Calculated properties

| Formula | Case | Functional | Remark | Result |
|---|---|---|---|---|
| bare, unpassivated (0001) surface of the α polymorph of Al2O3 | surface Al atom (bonded to 3 O, and to N of the adsorbate; 0.3 Å above the adsorbate-free surface's top heavy atom) beside intact adsorbed SiH2(NMe2)2, 0.73 nm⁻² coverage | HSE06 ΔSCF on r²SCAN+rVV10 geometries | its lab check passed, but had no case like this; partly dissociated, with a bond stretched by over 18%; its calibration, in a metal, may not carry over; a bond of the surface opens | Al 2p3/2 core ionization energy (relative to the vacuum level of the surface with no adsorbate, calibrated using one experimental peak) 77.75 eV |
| AlN(0001) with 0.75 F per top-layer Al atom | surface Al atom (bonded to 3 N, and to Br of the adsorbate; 1.7 Å below the adsorbate-free surface's top heavy atom) beside reacted HBr (split into Br (on Al) and H (on F)), 1.00 nm⁻² coverage | PBEsol ΔSCF on r²SCAN+rVV10 geometries | its lab check passed, but had no case like this; the slab has an unscreened polarization field; the slab's own field lowers the top's lines by roughly 0.55 eV against the substrate's; its calibration, in a metal, may not carry over; other products may be lower | Al 2p3/2 core ionization energy (relative to the vacuum level of the surface with no adsorbate, calibrated using one experimental peak) 80.12 eV |
| adsorbate-free Al(111) | surface Al atom (bonded to 8 Al, and to W of the adsorbate; 0.1 Å below the adsorbate-free surface's top heavy atom) beside the adsorbed product of the step WCl4* → WCl3* + Cl* (earlier: WCl5 dissociates at its bond to Cl), 0.91 nm⁻² coverage | r²SCAN ΔSCF on r²SCAN+rVV10 geometries | its lab check passed, but had no case like this; the product may have lower forms | binding energy of the Al 2p3/2 photoemission line (zero at the Fermi level, calibrated using one measured line) 72.24 eV; binding energy offset of the aluminum 2p3/2 photoemission peak from the substrate's own peak -0.41 eV; Al 2p3/2 CLS in the initial-state approximation, relative to the substrate peak -0.50 eV; ΔBE_final(Al 2p3/2) vs. substrate peak 0.09 eV |
| clean NiAl(110) | surface Al atom (bonded to 6 Ni and 3 Al, and to Cl of the adsorbate; 0.1 Å above the adsorbate-free surface's top heavy atom) beside intact adsorbed WOCl4, 1.08 nm⁻² coverage | r²SCAN ΔSCF on r²SCAN+rVV10 geometries | its lab check passed, but had no case like this; partly dissociated, with a bond stretched by over 18%; its calibration, in a metal, may not carry over | binding energy of the Al 2p3/2 photoemission line (zero at the Fermi level, calibrated using one measured line) 72.89 eV |
| α-cristobalite SiO2(101) with 4.9 single silanols per nm² | Al atom (bonded to 3 C, and to O of the surface) of intact adsorbed Al(tBu)3, coverage 0.61 per nm² | HSE06 ΔSCF on r²SCAN+rVV10 geometries | its lab check passed, but had no case like this; its calibration, in a metal, may not carry over | Al 2p3/2 core ionization energy (relative to the vacuum level of the surface with no adsorbate, calibrated using one experimental peak) 77.54 eV |